According to DFT-HSE06, Ca substituting for Rb in As1 Cu1 K1 Rb1 (P2<sub>1</sub>/m) (1 in 8) has a calculated maximum gap around the Fermi energy of 1.620 eV and a calculated highest occupied to lowest unoccupied eigenvalue gap of 0.000 eV.